Within rigid-ion Morse (force field), cubic SrTiO₃ ((001) plane strained biaxially by +1%, remaining dimensions unchanged) is found to have an energy relative to the unstrained cell of 2.765 meV/atom and a mean in-plane stress, positive in tension of 3.572 GPa.

La₃Ti₂N₃O₄ (I-4m2, tetragonal) (+2% strain along [110], no Poisson relaxation) was studied in MACE-MPA-0 (machine-learned potential), where its energy relative to the unstrained cell equals 4.729 meV/atom and its uniaxial stress, positive in tension equals 5.512 GPa.

LuYIn₄Ga₂ (Pmm2, orthorhombic) (+2% biaxial strain parallel to (001)) was studied in SevenNet-0 (machine-learned potential), where its energy relative to the unstrained cell equals 1.720 meV/atom and its mean in-plane stress, positive in tension equals 0.620 GPa.

ordered In₀.₂Al₀.₂Ga₀.₆Sb (Pm, monoclinic) (uniaxial [001] strain of +2%) was studied in GGA-PBEsol, where its energy relative to the unstrained cell equals 2.961 meV/atom and its uniaxial stress, positive in tension equals 1.625 GPa.

Within SevenNet-0 (machine-learned potential), Zr2VRu3Si3 (Amm2) (+2% biaxial strain in the (001) plane) is found to have an energy relative to the unstrained cell of 7.043 meV/atom and a mean in-plane stress, positive in tension of 3.635 GPa.

Within PET-MAD-S 1.6 (machine-learned potential), ZnCd₅Te₆ (P31m, trigonal) ((0001) plane strained biaxially by +2%, remaining dimensions unchanged) is found to have an energy relative to the unstrained cell of 7.153 meV/atom and a mean in-plane stress, positive in tension of 1.627 GPa.

Within r2SCAN+rVV10, HfGe₂SiO₈ (Pm, monoclinic) (+1.6% biaxial strain parallel to (001)) (remark: doubtful: it includes the strain energy of another functional's geometry) is found to have an energy relative to the unstrained cell of 9.081 meV/atom.

Bi₂Sb₄Se₂Te₇ (Cm, monoclinic) (+3% biaxial strain parallel to (100)) was studied in PET-MAD-S 1.6+D3(BJ) (machine-learned potential), where its energy relative to the unstrained cell equals 9.276 meV/atom and its mean in-plane stress, positive in tension equals 1.373 GPa.

Within Stillinger-Weber (force field), HgZn4S5 (R3m) (+1.2% shear strain between [0001] and [11-20]) is found to have an energy relative to the unstrained cell of 0.202 meV/atom and a shear stress of 0.272 GPa.

LaAsP₂ (C2/m, monoclinic) (+3% biaxial strain parallel to (010)) was studied in PET-OMat-S (machine-learned potential), where its energy relative to the unstrained cell equals 12.71 meV/atom and its mean in-plane stress, positive in tension equals 3.100 GPa.

Within PET-OMAD-S (machine-learned potential), KNaTiO₃ (C2/c, monoclinic) (uniaxial [010] strain of +3%) is found to have an energy relative to the unstrained cell of 3.019 meV/atom and a uniaxial stress, positive in tension of 2.235 GPa.

cubic ZnTe ((001) plane strained biaxially by +2.25%, remaining dimensions unchanged) was studied in GGA-PBE, where its energy relative to the unstrained cell equals 6.730 meV/atom and its mean in-plane stress, positive in tension equals 1.997 GPa.

sphalerite-type CdTe (+2% biaxial strain parallel to (111)) was studied in GGA-PBE (remark: doubtful), where its energy relative to the unstrained cell equals 5.260 meV/atom.

SrCaGaTaO6 (I-4) (+1.2% biaxial strain in the (001) plane) was studied in r²SCAN, where its energy relative to the unstrained cell equals 2.762 meV/atom and its mean in-plane stress, positive in tension equals 3.256 GPa.

V₃C₂F (P-4m2, tetragonal) ((001) plane strained biaxially by +2.4%, remaining dimensions unchanged) was studied in GGA-PBE (remark: doubtful), where its energy relative to the unstrained cell equals 13.97 meV/atom.

Within SevenNet-0 (machine-learned potential), EuNb₂O₆ (P4/mmm, tetragonal) (uniaxial [001] strain of -2%) is found to have an energy relative to the unstrained cell of 5.386 meV/atom and a uniaxial stress, positive in tension of -6.278 GPa.

Al4Sb3P (P-43m) (+1% uniaxial strain along [111]) was studied in MACE-MPA-0 (machine-learned potential), where its energy relative to the unstrained cell equals 0.775 meV/atom and its uniaxial stress, positive in tension equals 0.911 GPa.

CdZnAsI (R3m, rhombohedral) (-1% biaxial strain parallel to (0001)) was studied in GGA-PBEsol, where its energy relative to the unstrained cell equals 2.173 meV/atom and its mean in-plane stress, positive in tension equals -1.043 GPa.

Within GGA-PBE, Ga3Al2PAs4 (R3m) (-2% uniaxial strain along [0001]) is found to have an energy relative to the unstrained cell of 3.807 meV/atom and a uniaxial stress, positive in tension of -2.587 GPa.

Within MEAM (force field), PtCu5 (Cmmm) (-1% uniaxial strain along [001]) is found to have an energy relative to the unstrained cell of 0.279 meV/atom and a uniaxial stress, positive in tension of -0.705 GPa.

Within GGA-PBE, Ge₇Si₅ (P3m1, trigonal) (+3% biaxial strain parallel to (10-10)) is found to have an energy relative to the unstrained cell of 19.50 meV/atom and a mean in-plane stress, positive in tension of 4.493 GPa.

Within DFT-LDA, 2H-SnS2 (P-3m1) (+2.25% shear strain between [11-20] and [0001]) (remark: doubtful: it includes the strain energy of another functional's geometry) is found to have an energy relative to the unstrained cell of 0.281 meV/atom.

rock-salt CaO (+1% biaxial strain parallel to (001)) was studied in WC, where its energy relative to the unstrained cell equals 2.156 meV/atom and its mean in-plane stress, positive in tension equals 2.498 GPa.

rutile GeO₂ (uniaxial [100] strain of -0.8%) was studied in DFT-LDA, where its energy relative to the unstrained cell equals 0.281 meV/atom and its uniaxial stress, positive in tension equals -1.284 GPa.